Calculated properties

Task: estimate the LAK ΔSCF on r²SCAN geometries result for a Zn atom (neighbours O at 1.92, 1.99, 2.02 and 2.09 Å; nearest metal Ga at 2.84 Å) in low-density amorphous structure of InGaZnO₄ at 5.53 grams per cubic centimetre (sample 3, generated by quenching, no defect introduced) (remark: not checked against measurements; a learned potential made the glass).
Answer: core-electron binding energy shift ΔCEBE of Zn 2p from the Zn mean in the defect-free film 0.07 eV

Task: estimate the rev-vdW-DF2//r²SCAN+rVV10 result for the reaction O-[C4H12NSi]* + HfCp2Cl2 → O-Hf(C5H5)2Cl* + [C4H12NSi]Cl (HfCp2Cl2 = dichlorobis(cyclopentadienyl)hafnium) at a full inhibitor layer of bis(dimethylamino)dimethylsilane (bound by SiMe2(NMe2)2 + H* → SiC4H12N* + C2H7N; 1.7 per nm²) on amorphous HfO₂ film surface with an areal OH density of 6.7/nm² (in-plane cell area 1.19 nm²) (remark: not checked against measurements; from a constrained structure, not a true saddle; one patch of a glass that a learned potential made).
Answer: energy of the transition state with respect to the separated reactants 3.12 eV and barrier height measured from the adsorbed state 3.73 eV

Q: What does transition-state theory on rev-vdW-DF2//r²SCAN+rVV10 give for the reaction HfCp(NMe2)3 → C11H22HfN3* + H* (by C-H scission; HfCp(NMe2)3 = (cyclopentadienyl)tris(dimethylamido)hafnium) at a full inhibitor layer of isopropanol (bound by iPrOH → C3H7O* + ½ H2; 4.0 per nm²), less one molecule per cell, on clean tungsten (110) surface (at a gas pressure of 10 Pa, in a 1.48 nm² simulation cell) (remark: not checked against measurements; a structure isn't fully relaxed; an unconfirmed saddle; assumes that the H is carried off; with estimated vibrations)?
A: The log10 of the site-normalized net reaction rate in s⁻¹ at 150 °C, with competing channels neglected is -11.7, the log10 of the site-normalized net reaction rate in s⁻¹ at 250 °C, with competing channels neglected is -10.9 and the log10 of the site-normalized net reaction rate in s⁻¹ at 350 °C, with competing channels neglected is -10.2.

Q: What does HSE give for Sb on Si's site in α-quartz SiO2 in P3221 (in its lowest form at each charge) (remark: the supercell may bias an open shell's anisotropy; not checked against measurements)?
A: The thermodynamic transition level ε(+1/0) relative to the valence band maximum at a hydrostatic volumetric strain of -1.5% is 3.608 eV, the thermodynamic transition level ε(+1/0) relative to the valence band maximum at a hydrostatic volumetric strain of +1.5% is 3.517 eV, the CTL (+1/0) referenced to the valence band edge, -2% in-plane biaxial strain on (001) is 3.634 eV, the (+1/0) charge transition level above the VBM at -1% strain under uniaxial stress along [100], most favorable defect orientation is 3.588 eV and the (+1/0) charge transition level above the VBM at +1% strain under uniaxial stress along [100], most favorable defect orientation is 3.538 eV.

Task: estimate the ωB97M-V//ωB97X-D3(BJ) result for the gas-phase DEA reaction FeI₂(CO) + e⁻ → FeI(CO) + I⁻ (remark: not checked against measurements).
Answer: thermochemical threshold at 0 K -0.68 eV

Task: estimate the r²SCAN-D4//ωB97X-D3(BJ) result for the gas-phase dissociative electron attachment e⁻ + WCl5(SMe2) → WCl5⁻ + Me2S (remark: not checked against measurements).
Answer: thermochemical threshold at 0 K -2.16 eV

Task: estimate the RPBE result for Zn at the Σ5 (001) twist GB in bcc Mo (0.99 nm² per solute atom) (remark: only its sign in r2SCAN was checked against measurements).
Answer: Rice-Wang embrittlement energy per solute atom, signed negative for embrittlers and positive for cohesion enhancers, solute not redistributed after cleavage -1.08 eV

Task: estimate the PBEsol ΔSCF on r²SCAN geometries result for Mg on Si's site next to interstitial O in β-Si3N4 in P63/m (charge -2, atom: O with 1 N at 1.51 Å and 1 Mg at 2.04 Å, part of the defect) (remark: such values missed their lab check).
Answer: O 1s BE shift referenced to the oxygen-on-nitrogen defect with charge +1 -4.59 eV